Simulation summary

According to DFT (LDA), the (11-20) surface of rhombohedral ordered Cd0.2Hg0.8Se0.4Te0.6 [R3m] (film thickness 9.0 Å) has an ionization energy of 5.3 eV.
At the BLYP+D3(BJ) level, the (100) surface of orthorhombic RbCa2Cl5 [Immm] (film thickness 4.2 Å) shows an ionization energy of 6.2 eV.
At the r2SCAN+rVV10 level, the (11-20) surface of TlCdSbBr6 [P312] (14.3 Å film) shows an ionization energy of 6.7 eV.
At the DFT-PBEsol level, the (010) surface of monoclinic Cu2CdGeS3Te [Cm] (film thickness 15.8 Å) shows an ionization energy of 5.3 eV.
According to DFT-HSE06, the (100) surface of monoclinic ordered AgIn0.5Ga0.5SeTe [C2] (film thickness 9.3 Å) (remark: doubtful: the cells may differ in a second way, such as a distortion that only some of them made, so their differences needn't come from the stated change) has an ionization energy of 5.8 eV.
At the DFT-PBEsol level, the (001) surface of orthorhombic RbSrCl3 [Pnma] (film thickness 15.2 Å) shows an ionization energy of 6.8 eV.
At the DFT-HSE06 level, an isolated sheet of ordered InTe0.625Se0.125S0.25 (remark: doubtful) shows an ionization energy of 6.1 eV.
At the revTPSS level, the (001) surface of cubic PtSbAs [P213] (film thickness 12.4 Å) shows an ionization energy of 4.8 eV.
At the r2SCAN+D3(BJ)-ATM level, the (11-20) surface of LaAuO [R-3m] (10.1 Å film) shows an ionization energy of 3.7 eV.
According to sX-LDA, an isolated sheet of orthorhombic WSSe [Pnnm] (2L) has an ionization energy of 5.6 eV.
According to DFT (LDA), the (110) surface of tetragonal BaCuBi [I41md] (film thickness 5.0 Å) has an ionization energy of 3.2 eV.
According to HISS, an isolated sheet of In2Po5 has an ionization energy of 5.1 eV.
At the r2SCAN+SOC level, the (001) surface of monoclinic SbP5 [P21/m] (film thickness 10.8 Å) shows an ionization energy of 5.0 eV.
According to DFT-PBEsol, the (10-10) surface of CsK2At3 [P-3m1] (9.0 Å film) has an ionization energy of 4.5 eV.
According to DFT-r2SCAN, the (110) surface of tetragonal AuSnSb2 [I-42d] (film thickness 9.0 Å) has an ionization energy of 4.6 eV.
According to DFT-HSE06, the (001) surface of monoclinic GdS2 [P21/c] (film thickness 7.8 Å) has an ionization energy of 6.6 eV.
According to DFT-PBEsol, the (100) surface of Mg2SSe [Pmmn] (9.4 Å film) has an ionization energy of 4.9 eV.
At the DFT (LDA) level, an isolated sheet of monoclinic InGaSe3 [P21/m] (4L) shows an ionization energy of 6.1 eV.
According to HISS+SOC, the (11-20) surface of LiLuSTe [P3m1] (8.2 Å film) has an ionization energy of 6.0 eV.
According to HISS, the (110) surface of Rb3RhH6 [Fm-3m] (9.1 Å film) has an ionization energy of 5.2 eV.
At the DFT-r2SCAN level, a Sb dopant on a S site (Sb_S) (next to 2 Te and 1 Zr) in a sheet of ZrTeS4 (1 in every 48 substituted) (remark: doubtful: the cells may differ in a second way, such as a distortion that only some of them made, so their differences needn't come from the stated change) shows an ionization energy of 6.2 eV.
According to AM05, the (110) surface of Ba2YNbO6 [Fm-3m] (11.9 Å film) has an ionization energy of 4.9 eV.
At the MGGAC level, the (010) surface of Ca4PBr5 [C2/m] (4.2 Å film) shows an ionization energy of 5.0 eV.
At the r2SCAN+SOC level, the (010) surface of triclinic CuPbAsO4 [P-1] (film thickness 11.4 Å) shows an ionization energy of 5.7 eV.